First-principles data

- BiIn2SbTe4 [No. 10], at 300 K: r²SCAN+rVV10 frequency at 50% cumulative lattice thermal conductivity for 100 nm grains 38 cm^-1, frequency at 90% cumulative lattice thermal conductivity for 100 nm grains 80 cm^-1